clean W(110) surface, reaction [C4H9S]* + Mo(MeCp)(CO)2(NO) → MeCp* + [C4H9S]Mo(CO)2(NO) (Mo(MeCp)(CO)2(NO) = dicarbonyl(methylcyclopentadienyl)(nitrosyl)molybdenum) at a full inhibitor layer of butanethiol (bound by BuSH → C4H9S* + ½ H2; 6.1 per nm²), lateral cell area 1.48 nm², under 10 Pa of gas
functional: transition-state theory on rev-vdW-DF2//r²SCAN+rVV10
remark: not checked against measurements; a structure isn't fully relaxed; an inhibitor lifts off the surface, over an unknown barrier; from a constrained structure, not a true saddle; includes a rearrangement of the surface; other bonds change too; the top may be a constrained point on the way into the layer; with estimated vibrations
log k (base 10, k in s⁻¹) for the surface reaction from the adsorbed state at 250 °C: -39.6

bare Cu(111), reaction C3H4F3S* → C3H4F3* + S* at a full inhibitor layer of CF3C2H4SH (bound by CF3C2H4SH → C3H4SF3* + ½ H2; 6.1 per nm²), 1.48 nm² cell
functional: RPBE//r²SCAN+rVV10
remark: r2SCAN+rVV10 missed its lab check on layers' densities and losses; a structure isn't fully relaxed
energy barrier: 1.58 eV

amorphous HfO2 film surface with an areal OH density of 6.7/nm², H2O adsorbed on a full inhibitor layer of methanethiol (bound by MeSH + OH* → CH3S* + H2O; 3.3 per nm²), supercell area of 1.19 nm²
functional: rev-vdW-DF2//r²SCAN+rVV10
remark: r2SCAN+rVV10 missed its lab check on layers' densities and losses; one patch of a glass that a learned potential made
energy change on adsorption of the intact molecule (negative if bound): -0.42 eV

clean Ru(0001) surface, reaction NiCp2 → C10H9Ni* + H* (by C-H scission; NiCp2 = bis(cyclopentadienyl)nickel) at a full inhibitor layer of aniline (bound by aniline → C6H6N* + ½ H2; 1.9 per nm²), less one molecule per cell,, supercell area of 1.57 nm²
functional: r²SCAN+rVV10
Bader charge on the reacting Ru atom in the transition state: 0.10 e
Bader charge on the reacting C atom in the transition state: -0.26 e
Bader charge on the reacting H atom in the transition state: -0.05 e

Si-CH3-terminated amorphous SiO2 (4.1 groups per nm²), reaction Hf(NEtMe)4 → Hf(NEtMe)3* + NEtMe* (opening one of the surface's Si-O bonds; Hf(NEtMe)4 = tetrakis(ethylmethylamido)hafnium), lateral cell area 1.45 nm², under 10 Pa of gas
functional: transition-state theory on ωB97M-V//r²SCAN+rVV10
remark: r2SCAN+rVV10 missed its lab check on sticking probabilities; a lower path may exist; may include the release of crowding strain; one patch of a glass that a learned potential made; the saddle covers only part of the step; the slab may have a lower form
Arrhenius activation energy of the surface reaction starting from the adsorbed state at 250 °C: 1.55 eV
log k (base 10, k in s⁻¹) for the surface reaction from the adsorbed state at 250 °C: -7.8
decadic logarithm of the reverse reaction rate constant, k in s⁻¹, at 250 °C: -3.0
log10 of the reaction probability at 250 °C: -18.6

bare NiAl(110), reaction MoCl5 → MoCl4* + Cl* at a full inhibitor layer of butanethiol (bound by BuSH → C4H9S* + ½ H2; 6.5 per nm²), less one molecule per cell,, 0.92 nm² cell, gas at 10 Pa
functional: transition-state theory on optB88-vdW//r²SCAN+rVV10
remark: not checked against measurements; each molecule is taken to wait as the bound ion; from a constrained structure, not a true saddle; the adsorbed precursor is ionized, so this holds only at about one per cell; the inhibitors move aside, over an unknown barrier; the reference layer relaxed to a lower form; the top may be a constrained point on the way into the layer; with estimated vibrations
log k (base 10, k in s⁻¹) for the surface reaction from the adsorbed state at 400 °C: -5.1

amorphous MoO3 with 4.1 OH per nm² (a model of molybdenum's native oxide), carrying the product of O-H* + Ru(acac)2(CO)2 → O-Ru(acac)(CO)2* + Hacac, reaction Ru(acac)(CO)2* + H2 → RuH(CO)2* + Hacac, 1.46 nm² cell, gas at 10 Pa
functional: transition-state theory on optB88-vdW//r²SCAN+rVV10
remark: not checked against measurements; one patch of a glass that a learned potential made; the precursor's own reaction is doubtful
EA (Arrhenius) for volatile product desorption at 250 °C: 1.16 eV
log10(k_des/s⁻¹) of the gaseous product at 250 °C: 6.8

TiN(111) capped by 1 ML O in the next-layer N positions, with one in three O bearing H, Mo(C6H6)2 adsorbed, supercell area of 0.93 nm²
functional: r²SCAN+rVV10
change in the cell's dipole moment on adsorption (positive if its positive end points outward): 0.35 e Å
adsorption-induced change in work function, ΔW: -0.69 eV
ZPE correction to the adsorption energy: 0.04 eV
entropy change on adsorption (harmonic approximation, 250 °C, 1 bar): -165 J/(mol K)

native-oxide model for ruthenium consisting of a disordered RuO2 layer on Ru(0001) with 3.8 OH per square nanometre, reaction O-H* + HfCpCl3 → O-Hf(C5H5)Cl2* + HCl (HfCpCl3 = trichloro(cyclopentadienyl)hafnium), supercell area of 1.57 nm²
functional: r²SCAN+rVV10
remark: one patch of a glass that a learned potential made; other bonds change too
Bader charge on the reacting H atom in the transition state: 0.43 e
Bader charge on the reacting Hf atom in the transition state: 2.59 e
Bader charge on the reacting Cl atom in the transition state: -0.41 e